Calculated properties

Q: What does r²SCAN+rVV10 give for 2H-WTe2 in P63/mmc (+1.6% biaxial strain in the (0001) plane)?
A: The total energy per atom referenced to zero strain is 6.420 meV atom⁻¹ and the ⟨σ_∥⟩ (tension positive) is 2.447 GPa.

Q: What does MACE-MPA-0 (machine-learned potential) give for NbAg4 in I4/m, #87?
A: The bulk elastic modulus is 106 GPa.

Q: What does hybrid DFT (HSE06) give for ordered AgGaS1.5Te0.5 in C2, #5 ((001) plane strained biaxially by -1.5%) (remark: without LO-TO splitting)?
A: The highest optical phonon frequency at Γ is 356 cm⁻¹.

Q: What does GFN1-xTB (tight binding) give for ordered Si0.5Ge0.5 in Imm2, #44 (external pressure of 1 GPa)?
A: The mean atomic volume is 24 A^3/atom.

Task: estimate the DFT (PBEsol) result for SrIn2I4 in C2/m.
Answer: lowest optical-branch frequency at the BZ center (negative for an imaginary mode) 26.94 cm⁻¹, relative permittivity ε_r (electronic contribution, averaged over directions) 5.433 and polarization-averaged long-wavelength refractive index 2.331

Q: What does RPA@r²SCAN give for CaMgC4 in Cmmm?
A: The E_f is 0.0 eV per atom.

Q: What does EV93 give for Na3TeF in Pm-3m, #221 (+1.2% uniaxial deformation along [111])?
A: The calculated energy gap is 2.9 eV.

Q: What does CHGNet 0.3.0 (machine-learned potential) give for ScAlN2 in R3m (-3% biaxial strain in the (11-20) plane)?
A: The mean atomic volume is 12 A^3/atom.

Task: estimate the DFT (r2SCAN) result for Zr2VRh in P4/mmm, #123.
Answer: calculated energy gap 0.0 eV

Task: estimate the optPBE-vdW result for Mg4ZnCdSe6 in P1, #1.
Answer: mean atomic volume 27 A^3/atom

Task: estimate the HISS result for ordered Sc0.4In0.2Al0.4N in C2/m, #12.
Answer: m_e* 0.52 m₀

Q: What does PET-OMat-S (machine-learned potential) give for ordered Cd0.75Mg0.25Se0.5Te0.5 in P3m1, #156 (remark: without LO-TO splitting)?
A: The highest optical phonon frequency at Γ is 261 cm⁻¹.